Calculated properties

[r²SCAN+rVV10] ZrO2(-111) (monoclinic, clean surface), surface Zr atom (bonded to 6 O, and to O of the adsorbate; 1.4 Å below the adsorbate-free surface's top heavy atom) beside adsorbed atomic O, coverage 0.75 × 10¹⁴ cm⁻²: shortest bond length Zr-O = 2.04 Å, longest bond length Zr-O = 2.26 Å, bond length Zr-O (to the adsorbate) = 2.21 Å